Computed values

- SiO2 on Si(111), Si atom (bonded to 4 Si at 2.33 to 2.37 Å; 3.3 Å from the defect's centre; 7.0 Å into the Si from the interface) at interstitial H (charge +1; 9.0 Å into the Si from the interface) in a stack: DFT-HSE06 (remark: one small model of the interface) intrinsic-atomic-orbital (IAO) charge of Si (ground state) -0.01 e
- nitrided SiO2 on the polar faces of 4H-SiC, Si atom (bonded to 2 O at 1.64 to 1.66 Å, 1 N at 1.80 Å and 1 Si at 2.58 Å; 1.5 Å from the defect's centre; 2.6 Å into the amorphous SiO2 from the interface at the Si face (0001) of 4H-SiC) at an O vacancy (charge 0; 3.9 Å into the amorphous SiO2 from the interface at the Si face (0001) of 4H-SiC) in a stack: DFT-HSE06 (remark: one small model of the interface) intrinsic-atomic-orbital (IAO) charge of Si (ground state) 1.23 e
- Si$_{4}$O$_{5}$N$_{2}$-covered Si(001), Si atom (bonded to 1 F at 1.58 Å, 2 O at 1.64 to 1.65 Å and 1 N at 1.75 Å; bonded to the added F; 2.4 Å into the amorphous Si4O5N2 from the interface) at an O vacancy with added F (charge 0; spin moment 1 μB; 2.1 Å into the amorphous Si4O5N2 from the interface) in a stack: DFT-HSE06 (remark: one small model of the interface) intrinsic-atomic-orbital (IAO) charge of Si (ground state) 1.81 e
- SiO$_{2}$/Si$_{3}$N$_{4}$, Si atom (bonded to 4 N at 1.65 to 1.80 Å; 2.8 Å from the defect's centre; 3.4 Å into the amorphous Si3N4 from the interface) at interstitial O (charge -2; 3.2 Å into the amorphous Si3N4 from the interface) in a stack: DFT-HSE06 (remark: one small model of the interface; not converged with the cell's size) intrinsic-atomic-orbital (IAO) charge of Si (ground state) 1.45 e